Simulation summary

crystal & space group & system & method & bandwidth of the frontier d states [eV] & largest hopping integral in the frontier d bands [eV] & effective lattice dimensionality set by the strong intersite hopping amplitudes & energy spread of the frontier d-orbital levels [eV] \\
\hline
Cu3Cd(OH)6Cl2 & R-3m & - & GGA-PBEsol & 1.20 & 0.168 & 2 & 0.00 \\
Cu(OH)Cl & P21 & - & GGA-PBEsol & 1.40 & 0.195 & 1 & 0.56 \\
CuBrCl & P2_1 & - & GGA-PBEsol & 1.30 & 0.095 & 3 & 0.52 \\
Cu(NO3)2 & P2_1/c & - & GGA-PBEsol & 1.19 & 0.141 & 2 & 0.00 \\
Cs2CuF4 & I4/mmm & bands: r2scan & r²SCAN & 1.95 & 0.304 & 2 & 1.31 \\
Li2CuF4 & Cmce & - & GGA-PBEsol & 1.79 & 0.266 & 2 & 0.34 \\
K2AgF4 & P2_1/c & - & GGA-PBEsol & 0.55 & 0.088 & 1 & 0.00 \\